Formula & Theory & Remark & Vacuum-referenced Al 2p3/2 XPS binding energy of the interior component at a depth of roughly 6 Å (calibrated to a single measured peak) [eV] \\
\hline
fluorinated α-Al2O3(0001), with 5.1 terminal F and 5.1 bridging F per nm² & PBEsol ΔSCF on r²SCAN+rVV10 geometries & its lab check passed, but had no case like this; its calibration, in a metal, may not carry over & 82.32 \\